Computed values

formula	symmetry	functional	elastic constant (C44) [GPa]	elastic constant (C55) [GPa]	elastic constant (C66) [GPa]
EuZnSn	#62	r²SCAN	44.8	42.4	40.4